{"compound": "amorphous InGaZnO4 of low density (5.53 g/cm³)", "system": "Zn atom (bonded to 3 O at 1.82 to 2.06 Å), defect-free, quenched sample 2", "method": "LAK on r2SCAN geometries", "remark": "such values missed their lab check; a learned potential made the glass", "⁶⁷Zn quadrupolar coupling constant C_Q [MHz]": -49.4}
{"compound": "a-Ga2O3", "system": "Ga atom (bonded to 4 O; 3.23 Å from the defect) at an O vacancy holding two H (charge +2; as one H on metal and a hydroxyl; the missing O was bonded to 3 Ga; nearest metals Ga at 1.8 Å, Ga at 1.9 Å, Ga at 2.4 Å, Ga at 3.1 Å and Ga at 3.5 Å)", "method": "r2SCAN meta-GGA", "remark": "such values missed their lab check; a learned potential made the glass", "NQCC C_Q for Ga-71 [MHz]": 14.2, "quadrupolar asymmetry": 0.58}
{"compound": "beta-Si3N4 (0001) with 6.0 OH and 6.0 NH groups per nm²", "system": "bis(cyclopentadienyl)dimethylhafnium adsorbed, A = 1.50 nm² per cell", "method": "r2SCAN+rVV10", "remark": "not checked against measurements; the slab has a lower form", "energy change on adsorption of the intact molecule (negative if bound) [eV]": -0.70}
{"compound": "gaseous Rh(PF3)", "system": "name: (trifluorophosphine)rhodium", "method": "r2SCAN-D4//ωB97X-D3(BJ)", "remark": "not checked against measurements", "vertical ionization energy [eV]": 8.03, "adiabatic ionization energy [eV]": 7.77, "EA (vertical) [eV]": 1.19, "AEA [eV]": 1.49, "VDE (anion) [eV]": 1.75}
{"compound": "SiH(NMe2)3 adsorbed on Ru(0001), with a quarter layer of O in hcp hollows (2×2)", "system": "non-dissociative adsorption, θ = 0.99 nm⁻²", "method": "r2SCAN+rVV10", "remark": "at best metastable, as a reacted form is lower in r2SCAN+rVV10", "E_def(surface) [eV]": 0.12, "molecular deformation energy on adsorption [eV]": 0.49, "E_int between the deformed adsorbate and surface [eV]": -2.47, "E_ads,nl (nonlocal dispersion part of the adsorption energy) [eV]": -1.06}
{"compound": "bare Cu(111)", "system": "intact adsorbed benzaldehyde, coverage 1.14 per nm²", "method": "r2SCAN on r2SCAN+rVV10 geometries", "WF after adsorption [eV]": 3.92}
{"compound": "gaseous Ti(MeCp)Br3⁺", "system": "doublet, cation of: tribromo(methylcyclopentadienyl)titanium", "method": "ωB97X-D3(BJ)", "largest Br-Ti-MeCp angle [degrees]": 115}
{"compound": "the gas-phase dissociative ionization e⁻ + GaMe2Br → GaMe2⁺ + Br + 2 e⁻", "method": "PBE0-D3(BJ)//ωB97X-D3(BJ)", "remark": "not checked against measurements", "0 K thermochemical limit for the reaction [eV]": 10.01}
{"compound": "diamond cubic Si", "space_group": "Fd-3m", "system": "B on Si's site next to interstitial Cr, charge 0, spin 5/2, about C3v symmetry, nucleus: B with 4 Si at 2.07 to 2.17 Å and 1 Cr at 2.25 Å, part of the defect, 2.25 Å from the atom with the most spin", "method": "r2SCAN on HSE06 geometries", "¹¹B quadrupolar coupling constant CQ [MHz]": -0.67, "local spin population from Voronoi analysis [electrons]": 0.077}
{"compound": "gaseous Ni(CO)4⁻", "system": "doublet, anion of: tetracarbonylnickel", "method": "ωB97X-D3(BJ)", "remark": "the ion is at best metastable", "zero-point energy [eV]": 0.797}
{"compound": "I atom transfer from adsorbed SiI2 to the Si-terminated (112) surface of tetragonal MoSi2, leaving SiI*", "method": "harmonic transition-state theory on optB88-vdW//rev-vdW-DF2", "remark": "the same calculation in rev-vdW-DF2 missed its lab check on barriers; the surface itself rearranges", "log10 of the reverse reaction rate per site in s⁻¹ at unit coverages and 300 °C": 9.4}
{"compound": "Ag_Si defect 0.6 Å beneath the Co/Si-terminated (100) surface of CoSi", "system": "Ag moves off-site on relaxation", "method": "BEEF-vdW on rescaled rev-vdW-DF2 geometries", "remark": "the same calculation in rev-vdW-DF2 missed its lab check on pure metals; the clean slab may be magnetic", "energy to replace one silicon atom with silver using the elemental solids as reservoirs [eV]": 1.98}
{"compound": "WF6 on amorphous SiO2 with 4.1 Si-CH3 groups/nm²", "system": "non-dissociative adsorption, θ = 0.69 nm⁻²", "method": "HSE06-D3//r2SCAN+rVV10", "remark": "not checked against measurements; one small patch, and a learned potential made the glass", "energy of adsorption, negative when adsorption is favorable [eV]": -0.54}
{"compound": "amorphous Ga-Zn-O with Ga:Zn = 1:5", "system": "O vacancy (charge +1; the missing O was bonded to 4 Zn; nearest metals Zn at 1.8 Å, Zn at 2.1 Å, Zn at 2.3 Å, Zn at 2.5 Å and Zn at 3.4 Å)", "method": "HSE06 on r2SCAN geometries", "remark": "not checked against measurements; a learned potential made the glass; this form is never the stable one in HSE06", "standard deviation of the complete electron paramagnetic resonance line shape from hyperfine coupling to indium, gallium and hydrogen nuclei [mT]": 1.6, "square root of the second central moment of the full EPR spectrum due to In, Ga and H hyperfine interactions without the nucleus contributing most [mT]": 0.5, "normalized participation ratio of the spin density (~150-atom cell)": 0.067}
{"compound": "bare Pt(111)", "system": "reaction HfCpCl3 → C5H4Cl3Hf* + H* (by C-H scission; HfCpCl3 = trichloro(cyclopentadienyl)hafnium), 1.07 nm² cell", "method": "r2SCAN+rVV10", "remark": "not checked against measurements; its electronic state is in doubt", "ΔE_rxn (separated reactants → adsorbed products, surface annealed) [eV]": -2.16}
{"compound": "BeO (wurtzite), Mg content 50% of cation sites", "system": "no applied stress, one SQS realization with cell contents Be24Mg24O48", "method": "HSE06 hybrid DFT", "remark": "not checked against measurements", "static dielectric constant in the c-plane, strain-clamped": 7.57, "c-axis static dielectric constant, strain-clamped": 10.03, "εxx^∞ (x ⊥ c)": 2.84, "εzz^∞ (z ∥ c)": 2.88}